- gamma-trisilicon tetranitride, biaxially strained by +2.4% in the (001) plane, cell otherwise fixed: DFT-PBEsol (remark: doubtful) hole mass (harmonic mean over directions) 0.798 m_e